First-principles data

compound  space group  system  functional  remark  classical (Franck-Condon) emission energy for radiative hole capture at charge -1 [eV]
monoclinic HfO$_{2}$  P2$_{1}$/c  complex of an O monovacancy and a substitutional Zr impurity at the Hf site, 4-fold Hf-coordinated O site, mean distance 2.20 Å, total magnetic moment 0 μB for q = 0 and 1 μB for q = -1  DFT-HSE06  the host also self-traps holes; such energies were too low in their lab check  4.36